Within HSE06, Mo on Si's site in 4H-SiC (P63mc) (4H polytype, charge 0, spin 1, on the quasi-cubic site of Si, about C3v symmetry, nucleus: C with 4 Si at 1.88 to 1.89 Å, 4.35 Å from the atom with the most spin, mean of 6 alike) is found to have a carbon-13 contact hyperfine coupling of 1.43 MHz, a ¹³C anisotropic hyperfine parameter b (A∥ = a + 2b) of 0.31 MHz, a Voronoi spin population of the atom of 0.003 electrons and a p-projected spin magnetization within the atom's PAW sphere of 0.001 electrons.

B on C's site next to Si on C's site in C (Fd-3m) (charge 0, spin 1/2, about C3v symmetry, nucleus: C with 4 C at 1.53 to 1.54 Å, 4.8 Å from the atom with the most spin, mean of 3 alike) was studied in PBEsol on HSE06 geometries, where its carbon-13 contact hyperfine coupling equals 2.72 MHz, its ¹³C anisotropic hyperfine parameter b (A∥ = a + 2b) equals 1.07 MHz and its Voronoi spin population of the atom equals 0.007 electrons.